Simulation summary

Task: estimate the HSE06 result for the (110) facet of monoclinic CrMo$_4$V$_8$ in C2/m, No. 12 (7.6 Å film).
Answer: calculated VBM–CBM gap 0.00 eV

Q: What does r2SCAN give for the (110) surface of HfTiNbPd in P4mm (4.6 Å film)?
A: The calculated VBM–CBM gap is 0.00 eV.

Task: estimate the r2SCAN result for tetragonal PbAgCs$_2$BrCl$_5$ in I4, No. 79.
Answer: calculated VBM–CBM gap 0.00 eV

Task: estimate the PBEsol result for the (11$\bar{2}$0) facet of trigonal Al$_3$InN$_2$As$_2$ in P3m1, No. 156 (5.5 Å film).
Answer: calculated VBM–CBM gap 0.56 eV